bare MgO(100), surface Mg atom (bonded to 5 O; level with the surface's top heavy atom; one of 16 alike) | HSE06 ΔSCF on r2SCAN+rVV10 geometries | Mg 2p3/2 binding energy shift relative to the substrate peak 0.77 eV